First-principles data

| formula | symmetry | functional | density of states at the Fermi level with spin-orbit coupling [per eV per atom] |
|---|---|---|---|
| YSc₂Au₄Zn | R3̄m | DFT-r2SCAN | 0.35 |